{"compound": "CoO2 (cobalt oxide)", "space_group": "Pbcn", "method": "r²SCAN+U", "formation energy [eV/atom]": -0.88}
{"compound": "Fr2SiSe4", "space_group": "C2/m", "method": "r²SCAN+rVV10", "formation energy [eV/atom]": -1.01}